{"formula": "VPt2SSe5", "sg": "P3m1, trigonal", "case": "spins alternating (10-10) planes", "xc": "r²SCAN+rVV10", "calculated bandgap [eV]": 0.0}
{"formula": "Mg3ZnHg2S4Se2", "sg": "P1, triclinic", "xc": "AM05", "electron effective mass m* [m0]": 0.18}
{"formula": "NbO", "sg": "Pm-3m", "case": "+6.75% shear strain between [001] and [110]", "xc": "OFR2", "average DOS within approximately ±0.2 eV of the Fermi level [states/eV per atom]": 0.398, "strain energy [meV atom⁻¹]": 19.98, "tangential stress [GPa]": 7.594}
{"formula": "Ba5As3", "sg": "P63/mcm, hexagonal", "case": "+3% biaxial strain in the (0001) plane", "xc": "DFT (r2SCAN)", "unit-cell edge length a [Å]": 9.794, "cell length c [Å]": 7.504, "ρ [g/cm3]": 4.856, "average nearest-neighbor distance [Å]": 3.407, "distance from arsenic to the closest atom in its first coordination shell [Å]": 3.352, "d_max from As to its first coordination shell [Å]": 3.571}
{"formula": "TiNb4", "sg": "C2/m, monoclinic", "xc": "DFT (r2SCAN)", "V/N [Å³ per atom]": 18}
{"formula": "PbGeTeO6", "sg": "P312, trigonal", "xc": "DFT-PBEsol", "compression modulus [GPa]": 111}
{"formula": "ScNbNi4Al2", "sg": "P-6m2, hexagonal", "xc": "DFT-PBEsol", "average DOS within approximately ±0.2 eV of the Fermi level [states/eV per atom]": 0.775, "Hill shear modulus [GPa]": 63.65, "Hill-averaged Young's modulus [GPa]": 168.2, "elastic stiffness constant C11 [GPa]": 260.3, "elastic stiffness constant C12 [GPa]": 121.1, "elastic stiffness constant C13 [GPa]": 102.7}
{"formula": "MgMnSe2", "sg": "P4/mmm, tetragonal", "case": "at 2.5 GPa", "xc": "DFT (r2SCAN)", "remark": "not the ground state", "V/N [Å³ per atom]": 20}
{"formula": "Sr2CrTaO6", "sg": "P4/mcc, tetragonal", "xc": "DFT (r2SCAN)", "remark": "not the ground state", "maximum atom-resolved spin moment [Bohr magnetons]": 2.771, "median energy of optical transitions [eV]": 7.328, "E − E(I4/m ordering) [meV atom⁻¹]": 34.71}
{"formula": "CoNi3Ge2", "sg": "P4mm, tetragonal", "xc": "DFT-PBEsol", "V/N [Å³ per atom]": 12}
{"formula": "In3Se", "sg": "Imm2, orthorhombic", "case": "on the lattice of In3Te", "xc": "HSEsol", "average DOS within approximately ±0.2 eV of the Fermi level [states/eV per atom]": 0.265, "⟨vF⟩ [10⁵ m/s]": 9.793}
{"formula": "Cd3HgSe2Te2", "sg": "Amm2, orthorhombic", "xc": "PET-OMat-S (machine-learned potential)", "remark": "without LO-TO splitting", "ω_max(Γ) [cm⁻¹]": 158}
{"formula": "BaNiTe2O8", "sg": "R-3, rhombohedral", "case": "spins 120° spiral", "xc": "DFT-PBEsol", "average nearest-neighbor distance [Å]": 1.964}
{"formula": "W2TiSiC4", "sg": "P3m1, trigonal", "xc": "DFT (LDA)", "average DOS within approximately ±0.2 eV of the Fermi level [states/eV per atom]": 0.481}
{"formula": "TiNb3Co7Cu", "sg": "R3m, rhombohedral", "case": "-1.5% uniaxial strain along [11-20]", "xc": "DFT (r2SCAN)", "unit-cell edge length a [Å]": 4.734, "cell length c [Å]": 23.10, "ρ [g/cm3]": 9.008, "average nearest-neighbor distance [Å]": 2.431, "distance from titanium to the closest atom in its first coordination shell [Å]": 2.629, "d_max from Ti to its first coordination shell [Å]": 2.889}
{"formula": "TiSi3VC5", "sg": "P3m1, trigonal", "xc": "DFT (LDA)", "average DOS within approximately ±0.2 eV of the Fermi level [states/eV per atom]": 0.354}